Computed values

Mn3Ni3Sn2 (space group Pm) | PBE | volume per atom: 14.2 A^3/atom